Simulation summary

crystal	space group	system	method	remark	average of the two in-plane principal stresses (tension taken as positive) [GPa]
AlCu4	P2_13, No. 198	+2% biaxial strain in the (001) plane	r²SCAN	-	3.207
AuUCsTe3	Cmcm, No. 63	+1.2% biaxial strain in the (010) plane	r²SCAN	-	0.502
IrBa3O6	C2/m, No. 12	+2.4% biaxial strain in the (010) plane, other dimensions held	PBEsol	-	4.589
MoCo4Al5	P4/mmm	-3% biaxial strain in the (100) plane	r²SCAN	-	-8.472
Ir7Cr	Fm-3m, No. 225	+3% biaxial strain in the (111) plane, other dimensions held	PBEsol	-	22.15
SnNb3C	Cmcm, No. 63	+3% biaxial strain in the (100) plane	r²SCAN	-	5.204
Sb2InSn	P4/mmm, No. 123	-2% biaxial strain in the (001) plane	optB88-vdW	-	-2.689
calcium ferrite-type Al2CaO4	Pnma, No. 62	+3% biaxial strain in the (001) plane	r²SCAN	-	10.79
LaCoGe	P4/nmm	-0.75% biaxial strain in the (001) plane	rVV10	-	-0.960
GaNiPtRh	F-43m, No. 216	+1.5% biaxial strain in the (110) plane	r²SCAN	-	3.857
PdNi2	P-3m1	-0.75% biaxial strain in the (0001) plane	PBEsol	-	-3.188
NiBaO2	Cmcm, No. 63	+1.6% biaxial strain in the (100) plane	r²SCAN	-	2.873
Y2ZrIr3	P4/mmm	-2% biaxial strain in the (001) plane	r²SCAN	-	-5.582
NaSbS2	C2/m	-1.5% biaxial strain in the (001) plane	PBEsol	-	-1.701
Ni2RhCr	F222, No. 22	-1.2% biaxial strain in the (001) plane	MACE-MPA-0 (machine-learned potential)	-	-4.331
InCaF6	Fm-3m, No. 225	-3% biaxial strain in the (001) plane	r²SCAN	-	-5.147
AlCo3Ti2	P4/mmm, No. 123	-2.25% biaxial strain in the (001) plane	PBEsol	-	-3.054
BaCo2Si	P63/mmc	-3.6% biaxial strain in the (0001) plane	PBEsol	-	-9.034
orthorhombic SnAg3	-	+2% biaxial strain in the (100) plane	HSE06	-	2.236
Ga4Ti2Er	I4/mmm, No. 139	+1% biaxial strain in the (001) plane	PBEsol	doubtful: the cell may not be fully relaxed	2.328
PdRhLaSbAs	P4/nmm, No. 129	-3% biaxial strain in the (001) plane	r²SCAN	-	-5.308
Bi3SbS2Te4	R3m, No. 160	-3.6% biaxial strain in the (0001) plane, other dimensions held	rev-vdW-DF2	-	-4.191
Pt3Fe4Mn	Pm, No. 6	-2% biaxial strain in the (001) plane	SevenNet-0 (machine-learned potential)	-	-5.280
L12 Pt3Fe	-	-0.8% biaxial strain in the (001) plane	PBEsol	not the ground state	-2.763